With HSE06@PBE, we obtain for monoclinic Ga$_{5}$AlP$_{6}$ (#8) (uniaxial strain ε = -3% along [010]) a calculated E$_{g}$^dir of 2.426 eV.

Calculations on monoclinic Cd$_{3}$HgZn$_{2}$S$_{6}$ (#8) (uniaxial strain ∥ [100]: +2.4%, transverse dimensions constant) with r2SCAN meta-GGA yield a hole effective mass (harmonic mean over directions) of 0.392 m0, a strain-induced change in total energy of 3.638 meV per atom and a σ$_{uniaxial}$ (tensile > 0) of 2.309 GPa.

Calculations on rhombohedral La$_{5}$AlO$_{9}$ (#146) with MACE-MPA-0 (machine-learned potential) yield a single-crystal elastic constant C44 of 30.54 GPa, a Voigt-Reuss-Hill Poisson ratio ν$_{VRH}$ of 0.419, a polycrystalline longitudinal sound velocity of 4.605 km s⁻¹, a transverse wave speed c$_{T}$ in a polycrystalline solid of 1.722 km s⁻¹ and a Debye temperature Θ$_{D}$ from the average sound velocity of 230.7 K.

Calculations on trigonal TaWN$_{2}$ (#156) (uniaxial strain ε = -1% along [0001]) with GGA-PBE yield a mean density of states in a window of roughly ±0.2 eV centred on E$_{F}$ of 0.736 states/eV per atom, an average electron speed at the Fermi level of 2.875 10⁵ m/s, a strain-induced change in total energy of 1.045 meV per atom and a σ$_{uniaxial}$ (tensile > 0) of -2.874 GPa.